DFT results

compound & system & theory & remark & result \\
\hline
bare W(110) & HfI4 adsorbed on a full inhibitor layer of ethanol (bound by EtOH → C2H5O* + ½ H2; 6.7 per nm²), 1.48 nm² cell & transition-state theory on r2SCAN+rVV10 & not checked against measurements; with estimated vibrations & E$_a$(molecular desorption, 250 °C) in the Arrhenius rate law 0.50 eV; log10(ν$_{des}$ / s⁻¹) for desorption of the intact molecule at 250 °C 17.8; base-10 logarithm of the rate constant for desorption of the intact molecule in s⁻¹ at 150 °C 11.8; base-10 logarithm of the rate constant for desorption of the intact molecule in s⁻¹ at 250 °C 13.0 \\
amorphous Al2O3 with 7.2 OH per nm² & bis(tert-butylimido)bis(dimethylamido)molybdenum adsorbed on a full inhibitor layer of bis(dimethylamino)dimethylsilane (bound by SiMe2(NMe2)2 + H* → SiC4H12N* + C2H7N; 1.8 per nm²), less one molecule per cell,, 1.11 nm² cell, gas at 10 Pa & transition-state theory on rev-vdW-DF2//r2SCAN+rVV10 & not checked against measurements; crowded by its periodic images; it binds more strongly between the inhibitors; one patch of a glass that a learned potential made; rates may be too high at low temperature; the slab has a lower form; with estimated vibrations & log10 of the equilibrium fractional coverage by the intact molecule at 250 °C, ignoring reactions -6.1 \\
a-In$_2$O$_3$ & In atom (bonded to 6 O; 3.55 Å from the defect) at an O vacancy holding one H (charge -1; as H on metal; the missing O was bonded to 3 In; nearest metals In at 1.8 Å, In at 1.9 Å, In at 2.2 Å, In at 3.5 Å and In at 3.5 Å) & r2SCAN & not checked against measurements; a learned potential made the glass; it may ionize in a larger cell; metals trap two of the electrons, and in HSE06 such forms are almost never as stable as charge +1; without the cell's charged background, about 0.2 eV higher per unit of positive charge; with the core hole its sign may differ & In 1s BE shift (initial state only) vs. mean In BE of the defect-free film -0.35 eV; In 1s binding energy shift in the initial-state approximation, relative to the same atom without the defect -0.01 eV \\
low-density amorphous InGaZnO$_4$ (4.75 g/cm³) & O atom (neighbours In at 2.07 Å (which has 5 O), Zn at 2.13 Å (5 O), In at 2.22 Å (5 O), In at 2.27 Å (5 O)), defect-free, melt-quenched sample 1, broadened by 1 eV, energy scale aligned to the experimental peak of ZnO & LAK with a full core hole on r2SCAN geometries & such values missed their lab check; a learned potential made the glass & X-ray absorption onset E$_{onset}$ at the O K edge (0.25 Mb criterion) 531.02 eV; centroid energy of the O K-edge absorption spectrum between 528 and 548 eV 538.22 eV; energy of the 1st of 4 peaks in the oxygen K-edge X-ray absorption spectrum 532.6 eV; energy of the 2nd of 4 maxima in the oxygen K-edge X-ray absorption spectrum 538.0 eV; hν at O K-edge XAS peak 3 of 4 542.8 eV; oxygen K-edge absorption peak energy (4th of 4 peaks) 545.5 eV \\
Mg adatom on a free-standing GaSe monolayer containing a single top-layer Se vacancy & - & RPBE on r2SCAN+rVV10 geometries & not checked against measurements; a trap on the path costs more to leave; from below, a trap on the path costs more to leave; leaving the opening costs more & penetration barrier from above, relative to the landing site 0.57 eV; activation energy for passing through the sheet from below, starting from the landing site 0.38 eV \\
trigonal tellurium & substitutional carbon & r2SCAN+rVV10 with HSE06 band edges & a further charge may be stable; this method missed its lab check & maximum stable charge state, q$_{max}$ 0.00 e \\
Ir(111) slab, initially bare, with Cl surface coverage of 15.7 atoms per square nanometre & cell area 0.76 nm² & RPBE//r2SCAN+rVV10 & a rebuilt layer, which a real surface needn't reach; r2SCAN+rVV10 missed its lab check on level shifts & WF 6.90 eV; work function shift with respect to the unmodified surface 1.54 eV \\
aluminum nitride & pair made of hafnium substituting for aluminum and the nitrogen self-interstitial, charge -2, Cs symmetry, local vibrational mode: the 2nd highest of 3, mostly of atoms other than the defect's N & r2SCAN & - & isotopic shift in harmonic frequency on replacing the defect's ¹⁴N with ¹⁵N -2.7 cm^-1; ¹⁴N → ¹⁵N isotope shift of the harmonic frequency for an N atom 2.31 Å from the defect N atom -26.8 cm^-1 \\